Computed values

| Formula | Space group | Case | Theory | Remark | Result |
|---|---|---|---|---|---|
| alpha-Al2O3 | R-3c, No. 167 | Zr atom occupying an Al lattice site adjacent to an Y atom occupying an Al lattice site, charge 0, spin 1/2, about C3 symmetry, nucleus: Al with 6 O at 1.84 to 2.01 Å, 3.52 Å from the atom with the most spin, mean of 3 alike | r2SCAN on HSE06 geometries | - | ²⁷Al nuclear quadrupole coupling constant (NQCC) -4.34 MHz; spin density integrated over the atom's Voronoi cell 0.001 electrons |
| w-AlN | - | Al vacancy adjacent to an Y atom occupying an Al lattice site, charge -1, spin 1, about Cs symmetry, nucleus: Al with 4 N at 1.86 to 1.89 Å, 1.86 Å from the atom with the most spin, mean of 2 alike | PBEsol on HSE06 geometries | - | ²⁷Al nuclear quadrupole coupling constant (NQCC) 3.35 MHz; spin density integrated over the atom's Voronoi cell -0.001 electrons |
| ZrSiO4 | I41/amd | Al on Si's site next to Al on Si's site, charge -1, spin 1/2, about Cs symmetry, nucleus: Al with 4 O at 1.70 to 1.81 Å, part of the defect, 1.81 Å from the atom with the most spin | DD-PBE0 on HSE06 geometries | this charge is never the stable one; the sign means little, as η is near 1 | ²⁷Al nuclear quadrupole coupling constant (NQCC) 13.3 MHz |
| h-BN | P63/mmc, No. 194 | N-on-B antisite adjacent to an Al atom occupying a B lattice site, at the measured lattice, charge -1, spin 1/2, about C1 symmetry, nucleus: Al with 3 N at 1.80 Å, part of the defect, 2.41 Å from the atom with the most spin | HSE06 | this charge is never the stable one; a lower, rearranged state exists | ²⁷Al nuclear quadrupole coupling constant (NQCC) 6.75 MHz; quadrupolar asymmetry parameter η_Q 0.34; spin density integrated over the atom's Voronoi cell 0.250 electrons; net s-electron spin within the atom's projector augmented-wave sphere 0.045 electrons; p-projected spin magnetization within the atom's PAW sphere 0.070 electrons; d contribution to the site's PAW-sphere spin magnetisation 0.014 electrons |
| rocksalt MgO | - | B atom occupying a Mg lattice site adjacent to an Al atom occupying a Mg lattice site, charge +1, spin 1/2, about Cs symmetry, nucleus: Al with 6 O at 1.91 to 2.07 Å, part of the defect, 3.5 Å from the atom with the most spin | HSE06 | the sign means little, as η is near 1 | ²⁷Al nuclear quadrupole coupling constant (NQCC) -2.30 MHz; quadrupolar asymmetry parameter η_Q 0.91 |